Computed values

Task: estimate the HSE06 on r2SCAN geometries result for an H atom (neighbours Zn at 1.74 Å (which has 4 O), In at 2.45 Å (5 O); nearest O at 2.28 and 2.50 Å) with the most spin in its sphere at interstitial H (charge 0; as H on metal; nearest metals Zn at 1.7 Å, In at 2.4 Å, Ga at 2.5 Å, Ga at 2.6 Å and In at 3.0 Å) in amorphous InGaZnO$_{4}$ cooled from the melt at 3 K/ps (remark: a learned potential made the glass; this form is never the stable one in HSE06).
Answer: ¹H isotropic hyperfine coupling constant 1023 MHz, ¹H hyperfine coupling tensor principal component (smallest in magnitude) 1021 MHz, principal value of A(¹H) with the second-largest magnitude 1022 MHz and strongest principal hyperfine coupling to the hydrogen-1 nucleus 1026 MHz